Computed values

Formula & Symmetry & Case & Method & Electron effective mass [m_0] \\
\hline
Sc$_{2}$In$_{2}$GaN$_{5}$ & Cm & - & PBEsol & 0.20 \\
ZrGeO$_{4}$ (zirconium germanate) & Cmmm & - & r²SCAN & 0.41 \\
Hf$_{2}$GeSiO$_{8}$ & Pmmm & - & LDA & 0.31 \\
ordered BeI$_{1.25}$Br$_{0.75}$ & P1 & -1% biaxial strain in the (001) plane & LDA & 0.45 \\